Computed values

Mg2SnSiN4 [I-4], neutral silicon-site vacancy (V_Si), supercell size: 32 atoms by mBJ -> net spin moment of the cell 4 μB, largest spin moment on one atom 0.596 μB
HfZrNi2Sn2 [R3m], neutral antisite nickel on the tin sublattice (Ni_Sn) (site 1 of 2), supercell size: 24 atoms by LDA -> mean outward shift of the defect site's first shell of neighbours -0.014 Å, largest shift of a host atom 0.056 Å
marcasite LiO2 [Pnnm], (001) surface, 3.9 Å thin film by GGA-PBE -> mean distance to the nearest neighbour 1.558 Å, distance between the film's outermost nuclei 2.311 Å, shortest distance between two atoms 1.318 Å
PtNiCuAl3 [I4/mmm], neutral Al-on-Cu antisite, 24-atom cell, from the pure elements by GGA-PBEsol -> defect formation energy 0.91 eV
CoCuAl3 [P3m1] by GGA-PBEsol -> lattice constant a 4.032 Å, lattice constant c 4.895 Å, density 4.902 g/cm³, mean distance to the nearest neighbour 2.410 Å, shortest distance between two atoms 2.372 Å
CoCu3 [Pmmm], (110) surface, 4.1 Å thin film by BLYP -> work function 4.56 eV
ScGa3O6 [R3] by SevenNet-0 (machine-learned potential) -> energy of formation -2.26 eV/atom
WMoTe4 [P-6m2], iodine atom occupying a tellurium lattice site (I_Te) (next to 3 W), +1% (0001) epitaxial strain, dopant fraction 1/16 by rev-vdW-DF2 -> substitution energy 0.56 eV
B3 AlAs, (110) surface, 8.1 Å thin film by PET-MAD-S 1.6+D3(BJ) (machine-learned potential) -> surface energy 0.99 J/m2
SnGeSe2 [Pmn21] by PBE0@PBE -> calculated widest gap near the Fermi level 1.519 eV, calculated gap between filled and empty levels 1.519 eV
ScAlN2 [R-3m], (11-20) surface, 4.6 Å thin film by GGA-PBE -> surface energy 2.89 J/m2
Pb7S5Te2 [P-1], lithium atom occupying a lead lattice site (Li_Pb) (next to 5 S and 1 Te), on 1 of 14 sublattice sites by GGA-PBE (remark: doubtful: it includes the strain energy of another functional's geometry) -> substitution energy -0.38 eV